Calculated properties

reaction N2O* → NO* + N* on Ru(0001) precovered with 0.6 p-cymene per nm², 1.59 nm² cell, cymene: p-cymene | harmonic transition-state theory on optB88-vdW//rev-vdW-DF2 (remark: the same calculation in rev-vdW-DF2 missed its lab check on clean surfaces' barriers) | log10 of the forward rate constant in s⁻¹ (200 °C): 12.1 | log10 of the forward rate constant in s⁻¹ (300 °C): 12.2 | log10 of the forward rate constant in s⁻¹ (400 °C): 12.3 | log10 of the backward rate constant in s⁻¹ (300 °C, per site at unit coverages): -7.5
the reaction Ni(dmap)2* → Ni(dmap)* + dmap* on Ni/Si-terminated NiSi(111) precovered with 13.0 Si per nm², 1.54 nm² cell, dmap: 1-dimethylamino-2-propoxide | harmonic transition-state theory on RPBE//rev-vdW-DF2 (remark: the search may have missed a lower arrangement of the layer) | log10 of the forward rate constant in s⁻¹ (200 °C): 9.2 | log10 of the forward rate constant in s⁻¹ (300 °C): 9.8 | log10 of the forward rate constant in s⁻¹ (400 °C): 10.2 | log10 of the reaction probability per collision from the gas (300 °C): -7.0
AlCl3* → AlCl2* + Cl* on Co-precovered Al/Co-terminated CoAl(110) (17.6 Co/nm²), 0.91 nm² cell | harmonic transition-state theory on r2SCAN+rVV10//rev-vdW-DF2 (remark: the same calculation in rev-vdW-DF2 missed its lab check on clean surfaces' barriers; the energy of spin polarization is rev-vdW-DF2's; an adsorbed state may be short-lived; it may split as it lands; no saddle was found on the path; the slab's lower magnetic state isn't used; may be too fast, as any rise to the separated fragments isn't counted; further bonds break past the saddle) | log10 of the forward rate constant in s⁻¹ (200 °C): 11.3 | log10 of the forward rate constant in s⁻¹ (300 °C): 11.7 | log10 of the forward rate constant in s⁻¹ (400 °C): 12.0
CHCCHC* → CCHCC* + H* step on the (101) face of Al/Cu-terminated θ-CuAl2 | harmonic transition-state theory on r2SCAN+rVV10//rev-vdW-DF2 (remark: the same calculation in rev-vdW-DF2 missed its lab check on barriers) | log10 of the forward rate constant in s⁻¹ (200 °C): -2.6 | log10 of the forward rate constant in s⁻¹ (300 °C): 0.2 | log10 of the forward rate constant in s⁻¹ (400 °C): 2.1 | log10 of the backward rate constant in s⁻¹ (300 °C, per site at unit coverages): 3.1
the reaction Rh(EtCp)(cod)* → Rh(EtCp)* + cod* on Rh(111) precovered with 5.7 NH per nm², 1.57 nm² cell, cod: 1,5-cyclooctadiene | harmonic transition-state theory on RPBE//rev-vdW-DF2 (remark: the barrier may be too high, as the path starts above the reactants' lowest state; DFT didn't follow the whole path; may be too fast, as any rise to the separated fragments isn't counted; the reactant is unbound in this method, so this means little) | log10 of the forward rate constant in s⁻¹ (200 °C): -19.6 | log10 of the forward rate constant in s⁻¹ (300 °C): -13.8 | log10 of the forward rate constant in s⁻¹ (400 °C): -9.8
reaction Ti(N(CH3)2)2(NH3)(Cp)* → Ti(N(CH3)2)(NH3)(Cp)* + N(CH3)2* on N/Ti-terminated TiN(100) | harmonic transition-state theory on optB88-vdW//rev-vdW-DF2 (remark: the same calculation in rev-vdW-DF2 missed its lab check on barriers; the barrier may be too low, as DFT didn't follow the whole path) | log10 of the forward rate constant in s⁻¹ (200 °C): 6.1 | log10 of the forward rate constant in s⁻¹ (300 °C): 7.1 | log10 of the forward rate constant in s⁻¹ (400 °C): 7.9 | log10 of the backward rate constant in s⁻¹ (300 °C, per site at unit coverages): 4.5
reaction SiH3N(CH3)2* → N(CH3)2* + SiH3* on Si-terminated PtSi(011) (axes b < a < c) precovered with 3.8 PF3 per nm², 1.58 nm² cell | harmonic transition-state theory on optB88-vdW//rev-vdW-DF2 (remark: the same calculation in rev-vdW-DF2 missed its lab check on clean surfaces' barriers; the layer rearranges into a lower form than its reference; the barrier may be far too high, as the path may not begin at the reactant's lowest pose; counts from the reactant's rearranged layer; the top may be too high, as its layer is in a higher form than the reactant's; may be too fast, as any rise to the separated fragments isn't counted) | log10 of the forward rate constant in s⁻¹ (200 °C): 0.5 | log10 of the forward rate constant in s⁻¹ (300 °C): 2.6 | log10 of the forward rate constant in s⁻¹ (400 °C): 4.1
Mo(NH2)(PF3)3* dissociation to Mo(NH2)(PF3)2* + PF3* on β-Mo2N(001) (Mo/N termination) | harmonic transition-state theory on rev-vdW-DF2 (remark: this method missed its lab check on barriers; further bonds break past the saddle) | log10 of the forward rate constant in s⁻¹ (200 °C): 1.4 | log10 of the forward rate constant in s⁻¹ (300 °C): 3.3 | log10 of the forward rate constant in s⁻¹ (400 °C): 4.6 | log10 of the backward rate constant in s⁻¹ (300 °C, per site at unit coverages): 6.2
the reaction Ti(CH3)Cl3* + H* → Ti(CH3)Cl2* + HCl* on Al-terminated γ-TiAl(110) precovered with 8.8 H per nm², 1.37 nm² cell | harmonic transition-state theory on rev-vdW-DF2 (remark: this method missed its lab check on clean surfaces' barriers; only an estimate, as no saddle converged; may be too fast, as any rise to the separated fragments isn't counted) | log10 of the forward rate constant in s⁻¹ (200 °C, per site at unit coverages): -8.9 | log10 of the forward rate constant in s⁻¹ (300 °C, per site at unit coverages): -4.7 | log10 of the forward rate constant in s⁻¹ (400 °C, per site at unit coverages): -1.8
the reaction AlBrCl* → AlCl* + Br* on Al-terminated D023-ZrAl3(110) | harmonic transition-state theory on r2SCAN+rVV10//rev-vdW-DF2 (remark: the same calculation in rev-vdW-DF2 missed its lab check on barriers) | log10 of the forward rate constant in s⁻¹ (200 °C): 10.3 | log10 of the forward rate constant in s⁻¹ (300 °C): 10.7 | log10 of the forward rate constant in s⁻¹ (400 °C): 11.0 | log10 of the backward rate constant in s⁻¹ (300 °C, per site at unit coverages): 10.3
Ir(CH2CHCH2)3* + O* → Ir(CH2CHCH2)2* + CH2CH(CH2)O* step on the (100) surface of Ir | harmonic transition-state theory on r2SCAN+rVV10//rev-vdW-DF2 (remark: the same calculation in rev-vdW-DF2 missed its lab check on barriers; only an estimate, as no saddle converged) | log10 of the forward rate constant in s⁻¹ (200 °C, per site at unit coverages): 8.3 | log10 of the forward rate constant in s⁻¹ (300 °C, per site at unit coverages): 9.1 | log10 of the forward rate constant in s⁻¹ (400 °C, per site at unit coverages): 9.6 | log10 of the backward rate constant in s⁻¹ (300 °C, per site at unit coverages): -26.8
reaction Si2Cl6* → SiCl2SiCl3* + Cl* on Si-terminated IrSi(011) (axes b < a < c) precovered with 2.5 CH2CHCH2 per nm², 1.57 nm² cell | harmonic transition-state theory on optB88-vdW//rev-vdW-DF2 (remark: the same calculation in rev-vdW-DF2 missed its lab check on clean surfaces' barriers; the barrier may be too high, as the path starts above the reactants' lowest state; may be too fast, as any rise to the separated fragments isn't counted) | log10 of the forward rate constant in s⁻¹ (200 °C): -1.2 | log10 of the forward rate constant in s⁻¹ (300 °C): 1.2 | log10 of the forward rate constant in s⁻¹ (400 °C): 2.8 | log10 of the reaction probability per collision from the gas (300 °C, if the layer doesn't block it): -10.0
dissociation of adsorbed Si3H8 into adsorbed SiH3SiH2 and SiH3 on the Si-terminated (112) surface of tetragonal WSi2 carrying 4.8 CH3 per nm², 1.24 nm² cell | harmonic transition-state theory on rev-vdW-DF2 (remark: this method missed its lab check on clean surfaces' barriers; the barrier may be too high, as the path starts above the reactants' lowest state; the layer rearranges into a higher form than its reference, and a lower one may exist; DFT didn't follow the whole path) | log10 of the forward rate constant in s⁻¹ (200 °C): -6.0 | log10 of the forward rate constant in s⁻¹ (300 °C): -2.9 | log10 of the forward rate constant in s⁻¹ (400 °C): -0.8 | log10 of the reaction probability per collision from the gas (300 °C, if the layer doesn't block it): -17.0
the reaction CH2CHCH2O* + O* → CH2CHCHO* + OH* on Ni(111) | harmonic transition-state theory on RPBE//rev-vdW-DF2 | log10 of the forward rate constant in s⁻¹ (200 °C, per site at unit coverages): 1.6 | log10 of the forward rate constant in s⁻¹ (300 °C, per site at unit coverages): 3.6 | log10 of the forward rate constant in s⁻¹ (400 °C, per site at unit coverages): 5.1 | log10 of the backward rate constant in s⁻¹ (300 °C, per site at unit coverages): 1.2
formation of CoH(PF3)3* and PF3* from CoH(PF3)4* on the Co/Si-terminated (100) facet of CoSi already carrying 14.1 Si adatoms per nm², 1.56 nm² cell | harmonic transition-state theory on rev-vdW-DF2 (remark: this method missed its lab check on clean surfaces' barriers; may be too fast, as any rise to the separated fragments isn't counted) | log10 of the forward rate constant in s⁻¹ (200 °C): -1.4 | log10 of the forward rate constant in s⁻¹ (300 °C): 0.8 | log10 of the forward rate constant in s⁻¹ (400 °C): 2.4 | log10 of the reaction probability per collision from the gas (300 °C): -11.5
SiH3CH3* → SiH2CH3* + H* over Si-terminated tetragonal MoSi2(112) in the presence of 6.5 CH3 per nm², 1.24 nm² cell | harmonic transition-state theory on r2SCAN+rVV10//rev-vdW-DF2 (remark: the same calculation in rev-vdW-DF2 missed its lab check on clean surfaces' barriers; the surface itself rearranges; the layer rearranges into a lower form than its reference; the layer has a lower arrangement that the search missed; the barrier may be far too high, as the path may not begin at the reactant's lowest pose; counts from the reactant's rearranged layer; the top may be too high, as its layer is in a higher form than the reactant's; may include a further rebuilding of the surface; the barrier may be far too high, as the top wasn't joined to the reactant; no saddle, as the path falls straight to the products) | log10 of the forward rate constant in s⁻¹ (200 °C): 3.2 | log10 of the forward rate constant in s⁻¹ (300 °C): 4.5 | log10 of the forward rate constant in s⁻¹ (400 °C): 5.3
reaction Co(tmeda)Cl2* → CoCl2* + tmeda* on Si-terminated CoSi2(111) precovered with 8.1 H per nm², 1.49 nm² cell, tmeda: tetramethylethylenediamine | harmonic transition-state theory on rev-vdW-DF2 (remark: this method missed its lab check on clean surfaces' barriers; an adsorbed state may be short-lived; it may split as it lands; the layer has a lower arrangement that the search missed; may be too fast, as any rise to the separated fragments isn't counted) | log10 of the forward rate constant in s⁻¹ (200 °C): 6.1 | log10 of the forward rate constant in s⁻¹ (300 °C): 7.4 | log10 of the forward rate constant in s⁻¹ (400 °C): 8.3
reaction Hf(N(CH3)2)3(NH2)* → Hf(HN(CH3)2)(N(CH3)2)2(NH)* on Hf/N-terminated HfN(100) | harmonic transition-state theory on optB88-vdW//rev-vdW-DF2 (remark: the same calculation in rev-vdW-DF2 missed its lab check on barriers) | log10 of the forward rate constant in s⁻¹ (200 °C): -1.8 | log10 of the forward rate constant in s⁻¹ (300 °C): 0.8 | log10 of the forward rate constant in s⁻¹ (400 °C): 2.7 | log10 of the backward rate constant in s⁻¹ (300 °C): 4.9
reaction Ru(CO)5* → Ru(CO)4* + CO* on Al-terminated RuAl(100) precovered with 6.2 CO per nm², 1.61 nm² cell | harmonic transition-state theory on rev-vdW-DF2 (remark: this method missed its lab check on clean surfaces' barriers; may be too fast, as any rise to the separated fragments isn't counted) | log10 of the forward rate constant in s⁻¹ (200 °C): 11.0 | log10 of the forward rate constant in s⁻¹ (300 °C): 11.7 | log10 of the forward rate constant in s⁻¹ (400 °C): 12.2
bond scission of adsorbed CH2C(CH2)N that gives CH2CN* and CH2* on the Al-terminated (100) surface of NiAl | harmonic transition-state theory on rev-vdW-DF2 (remark: this method missed its lab check on barriers) | log10 of the forward rate constant in s⁻¹ (200 °C): -11.1 | log10 of the forward rate constant in s⁻¹ (300 °C): -6.7 | log10 of the forward rate constant in s⁻¹ (400 °C): -3.5 | log10 of the backward rate constant in s⁻¹ (300 °C, per site at unit coverages): -2.7
the reaction Mo(PF2)(PF3)3* → Mo(PF2)(PF3)2* + PF3* on Mo(110) | harmonic transition-state theory on RPBE//rev-vdW-DF2 (remark: no saddle, as the path falls straight to the products) | log10 of the forward rate constant in s⁻¹ (200 °C): 11.5 | log10 of the forward rate constant in s⁻¹ (300 °C): 11.9 | log10 of the forward rate constant in s⁻¹ (400 °C): 12.1 | log10 of the backward rate constant in s⁻¹ (300 °C, per site at unit coverages): 7.7
dissociation of adsorbed TaI5 into adsorbed TaI4 and I on the H-covered, Si-terminated TaSi2(10-12) surface (13.8 H nm⁻²), 1.53 nm² cell | harmonic transition-state theory on RPBE//rev-vdW-DF2 (remark: the surface itself rearranges; the layer rearranges into a higher form than its reference, and a lower one may exist; may be too fast, as any rise to the separated fragments isn't counted; the reactant is unbound in this method, so this means little) | log10 of the forward rate constant in s⁻¹ (200 °C): -2.0 | log10 of the forward rate constant in s⁻¹ (300 °C): 0.4 | log10 of the forward rate constant in s⁻¹ (400 °C): 2.1
cyclo[CH(CH3)CH2CH2CH2CH2]* → cyclo[C(CH3)CH2CH2CH2CH2]* + H* step on ZrSi2(021) (Si termination, axes c < a < b) | harmonic transition-state theory on r2SCAN+rVV10//rev-vdW-DF2 (remark: the same calculation in rev-vdW-DF2 missed its lab check on barriers) | log10 of the forward rate constant in s⁻¹ (200 °C): 4.1 | log10 of the forward rate constant in s⁻¹ (300 °C): 5.7 | log10 of the forward rate constant in s⁻¹ (400 °C): 6.8 | log10 of the backward rate constant in s⁻¹ (300 °C, per site at unit coverages): 0.1 | log10 of the reaction probability per collision from the gas (300 °C): -6.8
dissociation of adsorbed AlH(CH3)2 into adsorbed Al(CH3)2 and H on the F-covered, Al-terminated Al3Ti(110) surface (15.0 F nm⁻²), 1.4 nm² cell | harmonic transition-state theory on RPBE//rev-vdW-DF2 (remark: the surface itself rearranges; an adsorbed state may be short-lived; the layer has a lower arrangement that the search missed; the saddle has no imaginary mode on a rigid slab; may include a further rebuilding of the surface) | log10 of the forward rate constant in s⁻¹ (200 °C): 10.9 | log10 of the forward rate constant in s⁻¹ (300 °C): 11.2 | log10 of the forward rate constant in s⁻¹ (400 °C): 11.4